Relaxed structures from a DFT study of an O vacancy near the interface of HfO2 on Ga-terminated GaAs(001)

They can include metastable forms and reference structures, such as a clean host or a free molecule. Learned potentials proposed many of the starting structures, and made any amorphous part.

A periodic cell (As40Ga48H2Hf38O86), relaxed in r2SCAN:
214
Lattice="11.3358 0 0 0 11.3358 0 0.2078 -0.655 27.7449" pbc="T T T"
Ga 8.308 0.359 0.241
Ga 5.523 8.304 0.237
Ga 3.374 10.86 0.199
Ga 5.933 2.683 0.414
Ga 11.036 3.038 0.387
Ga 2.516 5.529 0.446
Ga 0.406 8.163 0.573
Ga 8.673 5.584 0.768
As 7.192 9.774 1.54
As 4.357 1.286 1.644
As 4.21 6.873 1.744
As 9.929 1.365 1.767
As 1.674 9.829 1.754
As 1.343 4.057 1.888
As 7.153 4.149 1.937
As 10.122 7.042 2
Ga 2.925 2.659 3.15
Ga 0.128 11.246 3.093
Ga 5.799 11.175 3.072
Ga 5.697 5.597 3.225
Ga 2.912 8.341 3.236
Ga 8.592 8.525 3.175
Ga 8.583 2.721 3.297
Ga 0.102 5.551 3.384
As 1.501 1.287 4.588
As 7.15 1.258 4.606
As 4.309 4.125 4.598
As 7.166 7.035 4.575
As 4.361 9.806 4.567
As 10.045 9.879 4.592
As 9.978 4.135 4.713
As 1.538 6.977 4.719
Ga 2.922 -0.138 6.004
Ga 8.608 -0.087 6.038
Ga 0.101 2.703 6.047
Ga 5.753 2.716 6.008
Ga 8.54 5.593 6.045
Ga 0.079 8.425 6.044
Ga 5.757 8.417 6.02
Ga 2.95 5.542 6.083
As 4.338 1.299 7.409
As 1.513 4.119 7.448
As 9.983 7.001 7.434
As 7.174 9.826 7.429
As 10.016 1.315 7.48
As 7.149 4.147 7.47
As 4.363 6.992 7.47
As 1.501 9.819 7.479
Ga 5.757 -0.092 8.843
Ga 2.962 2.725 8.838
Ga 0.071 5.551 8.812
Ga 8.562 8.406 8.846
Ga 0.079 -0.102 8.915
Ga 8.598 2.735 8.896
Ga 5.757 5.582 8.911
Ga 2.921 8.39 8.898
As 1.568 1.335 10.262
As 7.162 1.301 10.292
As 4.328 4.143 10.296
As 10.02 4.185 10.294
As 1.487 6.906 10.251
As 7.177 7.025 10.312
As 4.362 9.839 10.285
As 9.927 9.814 10.282
Ga 0.204 2.797 11.643
Ga 11.341 8.316 11.579
Ga 2.963 -0.066 11.708
Ga 5.766 2.74 11.698
Ga 2.883 5.513 11.743
Ga 8.605 5.619 11.714
Ga 5.763 8.453 11.745
Ga 8.475 -0.168 11.779
As 10.088 1.344 12.896
As 1.494 9.698 12.865
As 7.172 4.223 13.123
As 4.328 6.994 13.051
As 4.374 1.381 13.177
As 9.959 7.021 13.179
As 1.507 4.117 13.272
As 7.047 9.797 13.344
Ga 11.154 10.876 14.069
Ga 8.599 2.633 14.247
Ga 2.783 8.299 14.391
Ga 5.576 5.5 14.49
Ga 0.265 5.846 14.518
Ga 6 0.326 14.684
Ga 3.261 2.997 14.656
Ga 8.68 8.504 14.706
O 7.59 1.261 14.908
O 9.795 9.961 14.957
O 1.648 6.976 15.087
O 4.294 4.398 15.32
H 3.36 9.271 15.445
O 0.558 -0.135 15.734
O 9.038 2.972 16.045
O 3.121 2.03 16.179
O 5.936 6.107 16.199
O 11.08 5.451 16.278
O 8.214 7.814 16.389
O 5.817 0.837 16.483
O 10.905 8.125 16.501
O 5.486 9.135 16.856
Hf 1.647 0.92 17.023
Hf 7.821 1.457 17.017
Hf 10.466 10.188 16.96
O 0.767 2.776 17.116
Hf 1.417 7.022 17.15
O 3.314 -0.218 17.186
O 8.74 -0.198 17.215
O 3.484 7.274 17.198
Hf 10.4 3.822 17.282
Hf 4.232 5.259 17.274
Hf 6.389 7.588 17.521
O 2.199 5.142 17.625
O 1.685 8.993 17.794
Hf 9.724 7.328 17.895
Hf 3.782 9.329 17.91
Hf 4.545 1.387 17.958
O 11.354 0.301 18.185
O 4.071 3.473 18.276
O 9.256 5.311 18.308
O 6.538 1.977 18.633
O 9.152 2.335 18.57
O 5.35 6.054 18.734
Hf 1.981 3.55 18.848
O 10.294 9.159 18.751
O 0.206 6.934 18.873
O 7.913 7.809 18.919
O 2.466 1.524 18.964
O 4.91 -0.149 19.207
O 11.258 3.833 19.194
O 5.042 8.449 19.375
Hf 0.872 8.961 19.675
Hf 10.586 1.14 19.859
O 2.718 10.06 20.042
O 2.547 7.325 20.064
Hf 9.623 4.704 20.191
Hf 7.642 2.122 20.298
O 8.818 0.456 20.439
O 2.285 4.59 20.569
Hf 4.525 6.746 20.552
O 0.216 10.742 20.663
O 7.712 4.119 20.825
Hf 4.883 9.987 20.814
Hf 7.926 8.054 20.863
Hf 2.303 0.428 21.137
O 0.795 1.872 21.072
O 9.72 2.751 21.094
O 9.269 6.539 21.1
O 5.047 4.745 21.318
O 6.774 9.691 21.324
O 6.45 6.805 21.372
O 11.161 5.084 21.537
Hf 1.458 6.388 21.495
O 0.45 8.173 21.531
O 9.249 9.406 21.637
O 3.514 2.167 21.68
O 6.695 1.145 21.795
O 4.379 8.344 21.971
O 4.137 -0.09 22.164
Hf 3.4 4.045 22.216
Hf 8.072 -0.369 22.292
Hf 6.7 4.953 22.436
O 3.236 6.204 22.441
Hf 11.243 3.125 22.46
Hf 11.067 9.866 22.636
O 1.611 10.762 22.758
O 9.905 0.211 23.142
Hf 10.05 6.327 23.08
O 1.647 3.853 23.224
O 7.997 6.259 23.349
Hf 4.765 1.463 23.368
O 0.7 6.418 23.534
O 6.431 3.037 23.55
O 9.934 4.279 23.563
O 10.117 8.321 23.735
Hf 4.157 7.649 23.861
O 0.286 1.998 24.061
O 5.614 5.607 24.079
O 7.696 10.216 24.093
O 3.946 3.406 24.175
O 4.359 9.772 24.445
O 2.997 1.118 24.493
O 2.299 8.311 24.535
O 6.04 7.984 24.578
Hf 2.423 10.403 24.697
O 5.939 0.697 24.809
O 11.471 10.241 24.777
Hf 10.502 0.727 25.143
Hf 1.939 2.904 25.072
O 3.367 6.135 25.239
Hf 7.204 2.35 25.302
O 9.634 6.307 25.308
Hf 7.408 6.515 25.3
Hf 6.189 9.848 25.298
Hf 1.421 6.587 25.418
O 7.837 4.326 25.509
Hf 9.931 4.292 25.593
O 0.664 4.582 25.588
Hf 9.895 8.789 25.635
Hf 4.764 4.678 25.694
O 7.979 8.341 26.137
O 0.443 1.804 26.452
O 9.576 10.664 26.487
O 5.774 3.055 26.62
O 11.438 7.928 26.552
O 2.479 10.643 26.616
O 3.105 3.849 26.65
O 5.875 6.206 26.707
O 7.336 0.932 27.192
O 5.087 9.25 27.17
H 8.229 5.906 27.474
O 1.779 6.301 27.522
O 10.033 3.739 27.589

A periodic cell (As40Ga48H2Hf38O86, charge +2), relaxed in r2SCAN:
214
Lattice="11.3358 0 0 0 11.3358 0 0.2078 -0.655 27.7449" pbc="T T T"
Ga 5.549 8.298 0.248
Ga 3.361 10.856 0.294
Ga 8.305 0.279 0.356
Ga 5.918 2.669 0.446
Ga 11.233 2.894 0.412
Ga 2.592 5.56 0.46
Ga 8.746 5.268 0.583
Ga 0.417 8.107 0.567
As 7.208 9.711 1.568
As 4.357 1.275 1.686
As 4.274 6.856 1.746
As 9.991 1.31 1.785
As 10.02 6.937 1.81
As 1.669 9.764 1.78
As 1.434 4.044 1.883
As 7.199 4.07 1.937
Ga 0.147 11.184 3.136
Ga 5.81 11.151 3.094
Ga 2.951 2.638 3.204
Ga 5.752 5.559 3.228
Ga 8.606 8.422 3.16
Ga 8.64 2.659 3.323
Ga 0.057 5.513 3.293
Ga 2.934 8.298 3.254
As 1.518 1.25 4.602
As 7.184 1.211 4.608
As 4.357 4.095 4.603
As 7.196 6.982 4.589
As 4.38 9.77 4.57
As 10.056 9.793 4.574
As 10.009 4.106 4.706
As 1.514 6.917 4.662
Ga 5.793 2.68 6.021
Ga 0.105 8.372 6.042
Ga 5.777 8.38 6.026
Ga 2.947 11.168 6.019
Ga 8.633 11.184 6.034
Ga 0.125 2.671 6.057
Ga 2.95 5.508 6.056
Ga 8.574 5.549 6.062
As 4.37 1.269 7.411
As 1.538 4.09 7.445
As 10.012 6.964 7.441
As 7.195 9.786 7.431
As 10.033 1.272 7.466
As 7.181 4.11 7.476
As 4.365 6.957 7.45
As 1.524 9.777 7.47
Ga 5.785 -0.123 8.849
Ga 2.992 2.703 8.835
Ga 0.103 5.522 8.821
Ga 8.588 8.374 8.848
Ga 0.105 -0.136 8.904
Ga 8.626 2.694 8.901
Ga 5.771 5.554 8.897
Ga 2.945 8.36 8.901
As 1.595 1.308 10.245
As 7.186 1.271 10.3
As 4.354 4.123 10.296
As 10.045 4.155 10.292
As 1.513 6.884 10.262
As 7.186 7.003 10.301
As 4.389 9.81 10.287
As 9.957 9.785 10.276
Ga 0.238 2.77 11.63
Ga 11.366 8.296 11.588
Ga 2.992 -0.082 11.696
Ga 5.787 2.718 11.698
Ga 2.922 5.502 11.749
Ga 8.62 5.602 11.694
Ga 8.512 -0.198 11.773
Ga 5.791 8.433 11.755
As 10.125 1.317 12.884
As 1.521 9.698 12.864
As 7.188 4.218 13.109
As 4.353 6.99 13.084
As 4.396 1.354 13.179
As 9.97 6.994 13.174
As 1.55 4.084 13.259
As 7.094 9.77 13.35
Ga 11.197 10.877 14.085
Ga 8.634 2.632 14.193
Ga 2.777 8.292 14.394
Ga 5.608 5.481 14.502
Ga 0.297 5.809 14.466
Ga 6.029 0.29 14.666
Ga 3.288 2.965 14.662
Ga 8.725 8.483 14.723
O 7.596 1.28 14.867
O 9.858 9.929 14.975
O 1.603 7.009 15.079
O 4.316 4.377 15.331
H 3.292 9.282 15.495
O 0.597 -0.13 15.763
O 9.1 2.962 15.993
O 3.158 2.011 16.209
O 11.156 5.409 16.242
O 5.95 6.091 16.227
O 8.219 7.816 16.428
O 5.868 0.768 16.485
O 10.851 8.085 16.562
O 5.489 9.071 16.762
Hf 7.868 1.455 16.941
Hf 10.504 10.181 16.972
Hf 1.679 0.91 17.07
O 0.793 2.76 17.138
Hf 1.331 6.981 17.135
O 3.409 7.24 17.121
O 8.787 -0.2 17.203
Hf 10.43 3.82 17.241
O 3.36 -0.206 17.313
Hf 4.222 5.263 17.251
Hf 6.432 7.593 17.512
O 2.192 5.139 17.614
Hf 3.74 9.225 17.726
O 1.623 8.987 17.77
Hf 4.61 1.45 17.928
Hf 9.681 7.379 17.992
O 11.394 0.272 18.225
O 4.075 3.498 18.293
O 9.254 5.325 18.253
O 6.605 2.13 18.479
O 9.22 2.326 18.525
O 5.282 6.132 18.738
O 10.305 9.191 18.813
Hf 1.989 3.574 18.85
O 0.16 6.898 18.938
O 7.882 7.917 19.001
O 2.399 1.564 19.056
O 11.276 3.85 19.198
O 4.944 8.582 19.305
O 4.995 0.195 19.404
Hf 0.893 9.041 19.679
Hf 10.625 1.207 19.85
O 2.471 7.419 20.02
Hf 9.65 4.761 20.13
O 2.714 10.152 20.059
Hf 7.681 2.211 20.169
O 8.878 0.515 20.454
Hf 4.415 6.857 20.488
O 2.31 4.663 20.562
O 7.687 4.22 20.709
O 0.221 10.801 20.705
Hf 4.876 10.121 20.754
Hf 7.961 8.19 20.964
Hf 2.29 0.495 21.147
O 9.686 2.843 21.053
O 9.209 6.545 21.073
O 0.726 1.909 21.22
O 6.369 6.981 21.213
Hf 1.386 6.448 21.441
O 5.068 4.903 21.481
O 0.394 8.231 21.549
O 6.748 9.793 21.471
O 6.774 1.272 21.632
O 11.134 5.13 21.557
O 3.458 2.224 21.789
O 9.227 9.543 21.761
O 4.302 8.439 21.883
O 4.116 -0.047 22.19
Hf 3.377 4.121 22.237
Hf 6.858 5.318 22.189
Hf 8.045 -0.154 22.282
O 3.142 6.311 22.406
Hf 11.155 3.244 22.463
Hf 11.071 9.955 22.654
O 1.591 -0.522 22.8
Hf 10.017 6.422 23.101
O 7.957 6.896 23.146
O 9.925 0.336 23.233
O 1.616 3.866 23.236
Hf 4.523 1.456 23.513
O 9.609 4.399 23.453
O 0.645 6.425 23.566
O 6.251 2.482 23.797
Hf 3.961 7.854 23.757
O 10.176 8.417 23.837
O 3.925 3.498 24.198
O 6.258 5.231 24.198
O 7.417 -0.271 24.294
O 11.222 2.553 24.348
O 4.167 9.809 24.41
O 2.691 1.231 24.52
O 5.871 8.068 24.454
O 2.135 8.385 24.55
Hf 2.278 10.496 24.811
O 11.455 10.358 24.869
Hf 1.902 3.026 25.146
O 3.521 6.203 25.091
Hf 7.377 6.827 25.127
Hf 10.465 0.847 25.215
O 9.402 6.171 25.214
O 5.246 0.534 25.289
Hf 7.005 1.649 25.356
Hf 1.51 6.619 25.415
Hf 5.957 9.924 25.363
O 8.955 2.254 25.472
Hf 10.006 4.168 25.52
O 0.613 4.699 25.638
Hf 4.916 4.656 25.66
Hf 9.988 8.958 25.697
O 7.955 8.628 25.909
O 9.579 -0.529 26.535
O 0.648 1.692 26.454
O 11.395 7.853 26.537
O 5.964 3.059 26.575
O 3.176 3.937 26.621
O 6.046 6.279 26.642
O 2.471 10.627 26.709
H 8.329 4.884 26.847
O 5.058 9.233 27.155
O 7.173 0.67 27.313
O 10.276 3.566 27.525
O 1.886 6.348 27.485

A periodic cell (As40Ga48H2Hf38O86), relaxed in r2SCAN:
214
Lattice="11.3358 0 0 0 11.3358 0 0.2078 -0.655 27.7449" pbc="T T T"
Ga 5.549 8.302 0.23
Ga 3.396 10.862 0.209
Ga 8.302 0.382 0.253
Ga 11.061 3.033 0.348
Ga 5.93 2.698 0.424
Ga 2.519 5.554 0.453
Ga 8.714 5.557 0.648
Ga 0.411 8.167 0.58
As 7.206 9.777 1.539
As 4.365 1.292 1.652
As 4.226 6.883 1.741
As 9.945 1.381 1.756
As 1.685 9.835 1.754
As 1.345 4.062 1.876
As 7.192 4.169 1.901
As 10.118 7.012 1.959
Ga 2.927 2.664 3.146
Ga 5.811 11.177 3.073
Ga 0.137 11.25 3.087
Ga 5.724 5.598 3.205
Ga 2.922 8.345 3.235
Ga 8.608 8.507 3.154
Ga 8.596 2.737 3.283
Ga 0.101 5.552 3.37
As 1.507 1.29 4.586
As 7.167 1.266 4.595
As 4.328 4.127 4.582
As 7.178 7.034 4.57
As 4.371 9.808 4.567
As 10.056 9.869 4.575
As 9.988 4.137 4.713
As 1.544 6.974 4.707
Ga 2.931 -0.136 6.003
Ga 8.621 -0.091 6.023
Ga 0.109 2.703 6.047
Ga 5.764 2.716 6.001
Ga 8.549 5.593 6.044
Ga 0.09 8.423 6.038
Ga 5.768 8.415 6.016
Ga 2.962 5.541 6.069
As 4.35 1.3 7.407
As 1.526 4.12 7.442
As 9.993 7.001 7.433
As 7.186 9.826 7.422
As 10.025 1.309 7.475
As 7.159 4.145 7.467
As 4.371 6.988 7.465
As 1.512 9.816 7.476
Ga 5.769 -0.094 8.841
Ga 2.971 2.725 8.835
Ga 0.082 5.549 8.809
Ga 8.57 8.406 8.844
Ga 0.088 -0.108 8.913
Ga 8.606 2.729 8.893
Ga 5.764 5.578 8.909
Ga 2.932 8.386 8.897
As 1.577 1.331 10.257
As 7.173 1.296 10.296
As 4.339 4.138 10.298
As 10.028 4.18 10.29
As 1.497 6.903 10.253
As 7.181 7.026 10.309
As 4.377 9.835 10.284
As 9.935 9.81 10.284
Ga 0.209 2.789 11.64
Ga 11.348 8.31 11.581
Ga 2.977 -0.068 11.704
Ga 5.774 2.731 11.703
Ga 2.895 5.511 11.745
Ga 8.608 5.616 11.707
Ga 8.486 -0.175 11.786
Ga 5.774 8.451 11.756
As 10.097 1.339 12.903
As 1.505 9.699 12.857
As 7.174 4.225 13.12
As 4.332 6.996 13.063
As 4.386 1.367 13.185
As 9.962 7.009 13.178
As 1.524 4.101 13.265
As 7.061 9.792 13.361
Ga 11.179 10.879 14.077
Ga 8.6 2.633 14.24
Ga 2.775 8.3 14.396
Ga 5.574 5.49 14.497
Ga 0.273 5.82 14.497
Ga 6 0.311 14.715
Ga 3.267 2.975 14.665
Ga 8.7 8.495 14.718
O 7.573 1.279 14.911
O 9.829 9.945 14.958
O 1.626 6.984 15.073
O 4.292 4.385 15.329
H 3.328 9.274 15.466
O 0.596 -0.153 15.745
O 9.058 2.967 16.031
O 3.139 1.986 16.178
O 5.928 6.101 16.208
O 11.12 5.413 16.263
O 8.205 7.81 16.402
O 5.842 0.789 16.528
O 10.868 8.088 16.513
O 5.458 9.108 16.86
Hf 7.851 1.45 17.012
Hf 10.493 10.17 16.962
Hf 1.679 0.894 17.05
O 0.783 2.746 17.133
Hf 1.369 6.985 17.136
O 8.771 -0.212 17.201
O 3.439 7.253 17.174
O 3.354 -0.236 17.3
Hf 10.418 3.799 17.281
Hf 4.226 5.252 17.277
Hf 6.398 7.588 17.521
O 2.195 5.127 17.622
O 1.637 8.977 17.772
Hf 9.7 7.337 17.936
Hf 3.732 9.24 17.898
Hf 4.583 1.402 18.004
O 11.377 0.272 18.195
O 4.074 3.471 18.28
O 9.253 5.305 18.294
O 9.196 2.305 18.543
O 6.586 2.033 18.603
O 5.326 6.085 18.735
O 10.293 9.157 18.767
Hf 1.976 3.552 18.86
O 0.192 6.918 18.884
O 7.894 7.839 18.945
O 2.447 1.535 19.007
O 11.267 3.849 19.195
O 4.939 0.072 19.428
O 5.023 8.496 19.381
Hf 0.874 8.963 19.678
Hf 10.591 1.115 19.862
O 2.733 10.063 20.025
O 2.549 7.343 20.055
Hf 9.614 4.72 20.181
Hf 7.655 2.122 20.301
O 8.822 0.442 20.442
O 2.302 4.596 20.576
Hf 4.525 6.754 20.573
O 0.218 10.725 20.66
O 7.709 4.126 20.816
Hf 4.887 10.011 20.84
Hf 7.926 8.071 20.895
O 9.711 2.746 21.043
Hf 2.341 0.454 21.113
O 0.771 1.843 21.133
O 9.277 6.556 21.072
O 5.064 4.76 21.349
O 6.451 6.809 21.348
O 6.777 9.709 21.376
O 11.179 5.084 21.512
Hf 1.459 6.394 21.485
O 0.445 8.175 21.535
O 3.545 2.181 21.676
O 9.256 9.419 21.679
O 6.737 1.164 21.822
O 4.388 8.34 21.988
O 4.122 -0.094 22.217
Hf 3.406 4.054 22.235
Hf 8.09 -0.346 22.325
Hf 11.203 3.172 22.424
Hf 6.73 4.975 22.447
O 3.229 6.206 22.443
Hf 11.094 9.878 22.638
O 1.612 10.789 22.745
O 9.966 0.269 23.142
Hf 10.045 6.369 23.076
O 1.641 3.739 23.209
O 7.974 6.385 23.326
Hf 4.732 1.483 23.39
O 9.746 4.331 23.374
O 0.706 6.385 23.516
O 6.4 3.035 23.566
O 10.164 8.349 23.768
Hf 4.167 7.662 23.882
O 5.636 5.609 24.086
O 7.734 10.267 24.148
O 3.931 3.424 24.197
O 11.198 2.437 24.303
O 2.904 1.152 24.48
O 2.281 8.323 24.506
O 4.355 9.766 24.458
O 6.05 7.993 24.618
Hf 2.42 10.415 24.695
O 5.885 0.693 24.827
O 11.495 10.282 24.792
Hf 10.486 0.739 25.144
Hf 1.913 2.944 25.136
O 3.367 6.156 25.245
O 9.677 6.212 25.238
Hf 7.18 2.338 25.311
Hf 7.469 6.491 25.312
Hf 6.178 9.858 25.311
Hf 9.978 4.13 25.404
Hf 1.404 6.61 25.415
O 7.873 4.296 25.48
O 0.694 4.625 25.584
Hf 4.768 4.702 25.697
Hf 9.911 8.837 25.654
O 8.041 8.305 26.152
O 0.56 1.721 26.466
O 9.583 10.704 26.498
O 5.771 3.079 26.632
O 11.43 7.936 26.56
O 2.519 10.626 26.611
O 3.099 3.863 26.656
O 5.898 6.208 26.707
O 7.309 0.925 27.195
O 5.118 9.263 27.177
H 8.233 5.928 27.433
O 10.05 3.701 27.467
O 1.795 6.327 27.517

A periodic cell (As40Ga48H2Hf38O86, charge +1, net moment 1 μB), relaxed in r2SCAN:
214
Lattice="11.3358 0 0 0 11.3358 0 0.2078 -0.655 27.7449" pbc="T T T"
Ga 5.554 8.305 0.245
Ga 3.399 10.857 0.209
Ga 8.309 0.379 0.268
Ga 11.104 3.009 0.342
Ga 5.947 2.706 0.448
Ga 2.52 5.575 0.466
Ga 8.737 5.501 0.631
Ga 0.432 8.174 0.587
As 7.215 9.775 1.538
As 4.379 1.284 1.643
As 9.97 1.37 1.75
As 4.238 6.882 1.748
As 1.7 9.837 1.761
As 1.357 4.063 1.873
As 7.206 4.168 1.912
As 10.131 6.986 1.931
Ga 2.944 2.661 3.145
Ga 8.626 8.487 3.144
Ga 0.153 11.242 3.1
Ga 5.821 11.175 3.081
Ga 5.735 5.602 3.217
Ga 2.934 8.345 3.244
Ga 8.615 2.724 3.285
Ga 0.106 5.546 3.374
As 1.523 1.29 4.585
As 7.181 1.259 4.593
As 4.34 4.122 4.58
As 7.193 7.033 4.57
As 4.384 9.805 4.57
As 10.067 9.854 4.568
As 9.998 4.13 4.712
As 1.553 6.968 4.705
Ga 2.942 -0.139 6.007
Ga 8.632 -0.104 6.021
Ga 5.776 2.709 6.003
Ga 8.559 5.586 6.047
Ga 0.1 8.414 6.041
Ga 5.78 8.411 6.02
Ga 0.121 2.698 6.05
Ga 2.97 5.535 6.069
As 4.361 1.296 7.408
As 1.536 4.115 7.443
As 10.002 6.994 7.433
As 7.196 9.82 7.423
As 10.034 1.299 7.47
As 7.167 4.139 7.466
As 4.381 6.982 7.461
As 1.521 9.81 7.474
Ga 5.777 -0.102 8.842
Ga 2.98 2.72 8.838
Ga 0.09 5.542 8.811
Ga 8.579 8.399 8.846
Ga 0.096 -0.115 8.911
Ga 8.614 2.72 8.89
Ga 5.769 5.57 8.909
Ga 2.941 8.379 8.895
As 1.583 1.324 10.256
As 7.179 1.288 10.295
As 4.345 4.133 10.302
As 10.034 4.172 10.287
As 1.506 6.897 10.252
As 7.184 7.02 10.307
As 4.382 9.827 10.284
As 9.944 9.804 10.283
Ga 0.212 2.78 11.637
Ga 11.357 8.304 11.579
Ga 2.983 -0.074 11.702
Ga 5.778 2.72 11.703
Ga 2.9 5.505 11.748
Ga 8.611 5.608 11.699
Ga 8.492 -0.182 11.782
Ga 5.778 8.445 11.756
As 10.101 1.33 12.904
As 1.509 9.698 12.86
As 7.181 4.213 13.116
As 4.337 6.992 13.071
As 4.39 1.354 13.189
As 9.967 7.001 13.168
As 1.527 4.087 13.264
As 7.067 9.788 13.357
Ga 11.183 10.875 14.083
Ga 8.604 2.622 14.238
Ga 2.768 8.29 14.393
Ga 5.574 5.465 14.485
Ga 0.269 5.805 14.485
Ga 6 0.297 14.72
Ga 3.263 2.954 14.667
Ga 8.709 8.488 14.699
O 7.562 1.283 14.92
O 9.829 9.943 14.964
O 1.615 6.976 15.066
O 4.288 4.368 15.329
H 3.289 9.264 15.492
O 0.595 -0.157 15.757
O 9.066 2.951 16.035
O 3.14 1.977 16.194
O 5.934 6.067 16.202
O 11.117 5.411 16.263
O 8.213 7.789 16.382
O 5.842 0.767 16.543
O 10.867 8.085 16.515
O 5.465 9.08 16.802
Hf 7.844 1.447 17.012
Hf 10.483 10.17 16.965
Hf 1.672 0.889 17.063
O 0.782 2.745 17.134
Hf 1.355 6.973 17.122
O 3.429 7.228 17.141
O 8.762 -0.215 17.214
O 3.353 -0.236 17.339
Hf 10.415 3.796 17.274
Hf 4.22 5.239 17.265
Hf 6.414 7.569 17.476
O 2.188 5.122 17.623
O 1.636 8.963 17.772
Hf 3.735 9.207 17.819
Hf 9.703 7.328 17.931
Hf 4.579 1.416 18.002
O 11.365 0.272 18.205
O 4.063 3.471 18.291
O 9.253 5.295 18.29
O 6.58 2.049 18.596
O 9.179 2.311 18.568
O 5.314 6.096 18.726
O 10.288 9.147 18.77
Hf 1.965 3.556 18.862
O 0.191 6.906 18.887
O 7.883 7.839 18.918
O 2.41 1.541 19.034
O 11.253 3.814 19.206
O 4.988 8.523 19.347
O 4.91 0.169 19.501
Hf 0.873 8.968 19.671
Hf 10.588 1.139 19.868
O 2.538 7.348 20.056
O 2.711 10.077 20.054
Hf 9.608 4.707 20.173
Hf 7.635 2.122 20.298
O 8.819 0.455 20.46
Hf 4.507 6.765 20.545
O 2.282 4.598 20.587
O 0.19 10.727 20.662
O 7.691 4.126 20.811
Hf 4.851 10.029 20.815
Hf 7.912 8.09 20.86
O 9.259 6.559 21.041
Hf 2.343 0.488 21.107
O 9.685 2.753 21.08
O 0.741 1.844 21.182
O 6.445 6.817 21.33
O 6.759 9.72 21.338
O 5.04 4.779 21.373
O 11.164 5.082 21.512
Hf 1.444 6.395 21.472
O 0.41 8.167 21.533
O 3.552 2.198 21.688
O 9.24 9.409 21.681
O 6.72 1.168 21.841
O 4.386 8.341 21.964
O 4.111 -0.095 22.237
Hf 8.068 -0.356 22.31
Hf 3.376 4.067 22.253
Hf 6.732 5.021 22.412
Hf 11.155 3.175 22.468
O 3.203 6.215 22.451
Hf 11.098 9.903 22.615
O 1.598 -0.52 22.739
Hf 10.044 6.437 23.017
O 9.945 0.258 23.196
O 1.61 3.691 23.239
O 7.982 6.428 23.319
Hf 4.754 1.496 23.365
O 9.734 4.415 23.389
O 0.689 6.388 23.519
O 6.381 3.004 23.593
O 10.181 8.395 23.776
Hf 4.146 7.691 23.853
O 5.702 5.568 24.117
O 7.69 10.297 24.139
O 3.922 3.452 24.206
O 11.031 2.499 24.388
O 4.364 9.761 24.438
O 2.887 1.182 24.48
O 2.27 8.348 24.468
O 6.03 7.98 24.607
Hf 2.455 10.45 24.672
O 0.215 10.311 24.808
O 5.834 0.698 24.872
Hf 10.556 0.662 25.182
Hf 1.925 2.946 25.166
O 3.384 6.191 25.23
Hf 7.111 2.334 25.344
O 9.683 6.307 25.253
Hf 7.436 6.503 25.297
Hf 6.167 9.844 25.315
Hf 10.022 4.289 25.41
Hf 1.424 6.658 25.407
O 7.936 4.234 25.479
O 0.715 4.673 25.606
Hf 4.748 4.728 25.707
Hf 9.892 8.794 25.663
O 8.003 8.318 26.134
O 0.628 1.677 26.461
O 9.565 10.697 26.473
O 5.748 3.084 26.634
O 11.448 7.962 26.565
O 2.548 10.616 26.59
O 3.089 3.876 26.66
O 5.91 6.201 26.715
O 7.38 0.992 27.193
O 5.122 9.255 27.174
O 10.04 3.61 27.404
H 8.283 5.866 27.384
O 1.827 6.357 27.504
